crystal; system; functional; remark; impurity segregation energy with respect to the substitutional position in bulk W (negative = attractive) [eV]
bcc W symmetric tilt Σ9 (114)/[1-10] GB with Ta solute; solute at the W site with the most free volume, 1 atom per 0.85 nm²; DFT-r2SCAN; this method missed its lab check; -0.67